Within r2SCAN meta-GGA, Lu2NiMnO6 (space group P2_1/c, No. 14) is found to have an enthalpy of formation of -2.83 eV atom⁻¹.
Within r2SCAN meta-GGA, Ni4Ga3Al (space group R3, No. 146) is found to have an enthalpy of formation of -0.46 eV atom⁻¹.